First-principles data

r²SCAN+rVV10 predicts that orthorhombic Na3Ca2TaO6(001) surface [Fddd] (slab thickness = 14.6 Å) has a surface energy of 1.2 J m-2.

rev-vdW-DF2 gives tetragonal MgPt8(110) surface [I4/mmm] (slab thickness = 5.9 Å) (remark: doubtful: it includes the strain energy of another functional's geometry) a surface energy of 2.2 J m-2.

rev-vdW-DF2 predicts that cubic LuB12(001) surface [Fm-3m] (slab thickness = 7.4 Å) (remark: doubtful: it includes the strain energy of another functional's geometry) has a surface energy of 4.2 J m-2.

MACE-MPA-0 (machine-learned potential) gives triclinic KHSeO3(001) surface [P-1] (slab thickness = 11.7 Å) a surface energy of 0.1 J m-2.

rev-vdW-DF2 gives hexagonal Pt5Al(10-10) surface [P-62m] (slab thickness = 16.6 Å) (remark: doubtful: it includes the strain energy of another functional's geometry) a surface energy of 2.2 J m-2.

r²SCAN+D3(BJ)-ATM predicts that hexagonal BaO(10-10) surface [P6_3/mmc] (slab thickness = 11.7 Å) has a surface energy of 0.6 J m-2.

PET-OMat-S (machine-learned potential) gives the (010) surface of WMo [Amm2] (4.4 Å film) a surface energy of 2.8 J m-2.

DFT (PBEsol) gives the (010) surface of brookite TiO2 [Pbca] (13.8 Å film) a surface energy of 1.0 J m-2. In experiments on TiO2 (brookite, Pbca), the mean surface energy is 1 J/m² (calorimetry).

DFT (r2SCAN) gives the (101) surface of TiTaSi [P4/nmm] (9.6 Å film) a surface energy of 2.9 J m-2.

optB88-vdW gives rhombohedral CsAuF6(11-20) surface [R-3] (slab thickness = 8.0 Å) (remark: doubtful: it includes the strain energy of another functional's geometry) a surface energy of 0.2 J m-2.

TM gives the (001) surface of Ru5AuGa6 [Immm] (12.7 Å film) (remark: doubtful: it includes the strain energy of another functional's geometry) a surface energy of 2.2 J m-2.

DFT (PBEsol) gives the (001) surface of MgZrTiO5 [C2/m] (10.2 Å film) a surface energy of 1.6 J m-2.

DFT (PBEsol) gives rhombohedral BaBiO3(11-20) surface (slab thickness = 6.2 Å) a surface energy of 0.7 J m-2.

hybrid DFT (HSE06) predicts that tetragonal Zr2TaGe2(100) surface [P4/mbm] (slab thickness = 6.9 Å) (remark: doubtful: it includes the strain energy of another functional's geometry) has a surface energy of 2.6 J m-2.

DFT (PBEsol) predicts that orthorhombic YAu(100) surface [Cmcm] (slab thickness = 5.5 Å) has a surface energy of 1.2 J m-2.

DFT (PBEsol) predicts that the (10-10) surface of CrRh5 [P-62m] (4.0 Å film) has a surface energy of 3.0 J m-2.

hybrid DFT (HSE06) predicts that cubic TiCu2Ga(110) surface [Fm-3m] (slab thickness = 6.3 Å) (remark: doubtful: it includes the strain energy of another functional's geometry) has a surface energy of 1.8 J m-2.

DFT (r2SCAN) gives the (110) surface of CrIr5 [P4/mmm] (5.7 Å film) a surface energy of 3.0 J m-2.

DFT (r2SCAN) predicts that tetragonal La2PdGa10(101) surface [I4/mmm] (slab thickness = 4.3 Å) has a surface energy of 1.0 J m-2.

DFT (PBEsol) predicts that cubic Pd2AuZn(110) surface [Fm-3m] (slab thickness = 4.4 Å) has a surface energy of 1.4 J m-2.

hybrid DFT (HSE06) predicts that the (100) surface of Ti6CoCu [I4/mmm] (10.5 Å film) (remark: doubtful: it includes the strain energy of another functional's geometry) has a surface energy of 1.9 J m-2.

hybrid DFT (HSE06) predicts that orthorhombic Cu2GeS3(100) surface [Imm2] (slab thickness = 9.4 Å) (remark: doubtful: it includes the strain energy of another functional's geometry) has a surface energy of 0.3 J m-2.

HISS predicts that tetragonal YCuBC(100) surface [P4/nmm] (slab thickness = 5.3 Å) (remark: doubtful: it includes the strain energy of another functional's geometry) has a surface energy of 2.1 J m-2.

DFT-LDA predicts that the (100) surface of SrNi2P2 [I4/mmm] (15.6 Å film) (remark: doubtful: it includes the strain energy of another functional's geometry) has a surface energy of 1.2 J m-2.

hybrid DFT (HSE06) gives the (010) surface of TiSi [Cmcm] (4.7 Å film) (remark: doubtful: it includes the strain energy of another functional's geometry) a surface energy of 1.7 J m-2.

DFT (PBEsol) predicts that the (010) surface of Sn5GeSe6 [C2/m] (18.7 Å film) has a surface energy of 0.4 J m-2.

SevenNet-0 (machine-learned potential) predicts that the (11-20) surface of BaPtAl2 [R3m] (4.4 Å film) has a surface energy of 0.8 J m-2.

hybrid DFT (HSE06) gives orthorhombic ZrRuAl(100) surface [Cmcm] (slab thickness = 4.1 Å) (remark: doubtful: it includes the strain energy of another functional's geometry) a surface energy of 2.1 J m-2.

r²SCAN+rVV10 gives hexagonal Ti3In3Al2(10-10) surface [P-62m] (slab thickness = 12.8 Å) a surface energy of 1.6 J m-2.

PET-OMat-S (machine-learned potential) predicts that monoclinic Cs2Zn2STe2(110) surface [C2/m] (slab thickness = 4.1 Å) has a surface energy of 0.1 J m-2.

DFT (PBEsol) predicts that triclinic Ag4Al5(100) surface [P-1] (slab thickness = 12.1 Å) has a surface energy of 1.1 J m-2.

DFT-LDA predicts that monoclinic La8Al2Ge(001) surface [C2/m] (slab thickness = 13.4 Å) (remark: doubtful: it includes the strain energy of another functional's geometry) has a surface energy of 1.0 J m-2.